Computed values

Crystal	Space group	Case	Method	Calculated energy band gap [eV]
rhombohedral ZrNb3C3	R3m, rhombohedral	at 4.5 GPa	HSE06	0.00
SiN2	Pa-3	-	evGW0@PBEsol	6.78